Calculated properties

At the r²SCAN+rVV10 level, a disordered solid solution of (Bi0.8665Ga0.1335)2Te3 (space group R-3m) shows an energy of formation of -0.26 eV per atom. According to r²SCAN+U, a disordered solid solution of Gd0.875Y0.125VO3 (space group Pnma) has an energy of formation of -3.24 eV per atom. According to r2SCAN, a disordered solid solution of Ti2.5Sc2.5Ge3 (space group P63/mcm) has an energy of formation of -0.77 eV per atom. According to r2SCAN, a disordered solid solution of Nb0.25Gd0.75B2 (space group P6/mmm) has an energy of formation of -0.58 eV per atom.